Simulation summary

According to Boltzmann transport with scattering in proportion to the density of states (r²SCAN's bands fitted to HSE06's, with spin-orbit coupling), Sn$_{3}$ZnNa$_{2}$ (Cm) (temperature: 300, bands: hse06, doping: 20) has a Seebeck coefficient α with DOS-proportional scattering at an n-type carrier density of 10²⁰ cm⁻³ and 300 K of 2 μV K⁻¹ and a Seebeck coefficient α at 300 K for 10²⁰ cm⁻³ hole doping with relaxation time τ ∝ 1/DOS of 0.0 μV K⁻¹.